First-principles data

formula & symmetry & system & theory & remark & vacancy-induced change in total magnetic moment [μ_B] \\
\hline
bismuth copper oxysulfide & P4/nmm, #129 & neutral Bi vacancy defect & r2SCAN+rVV10 & unsure & 0.00 \\